VWN2Se2 (P4/mmm), +3% (001) biaxial strain, out-of-plane dimension fixed; GGA-PBE; maximum local spin moment: 1.141 μ_B
intermetallic SrCaSn (Pnma); GGA-PBE; me*: 0.21 m_0
ZnInAlO4 (Imma); LAK (remark: doubtful: it includes the strain energy of another functional's geometry); formation enthalpy: -2.36 eV per atom
ZrGeSi2O8 (P1); GGA-PBEsol; me*: 0.75 m_0
rock-salt lead(II) telluride (Fm-3m), (001) plane strained biaxially by +0.5%; GGA-PBEsol; strain-induced change in total energy: 0.645 meV per atom; mean in-plane stress σ∥ (positive = tensile): 0.627 GPa
cerium titanium gallium antimonide (CeTi2Ga2Sb) (P4mm); MACE-MPA-0 (machine-learned potential) (remark: without LO-TO splitting); top zone-centre optical mode: 219 cm-1
niobium molybdenum nitride (NbMoN2) (P-6m2), (0001) plane strained biaxially by -1%; GGA-PBEsol; average DOS within approximately ±0.2 eV of the Fermi level: 0.447 states/eV per atom; average electron speed at the Fermi level: 4.003 10⁵ m/s; strain-induced change in total energy: 4.636 meV per atom; mean in-plane stress σ∥ (positive = tensile): -7.069 GPa
AgP2BiS6, two-dimensional structure; PW91 (remark: doubtful); EA: 4.24 eV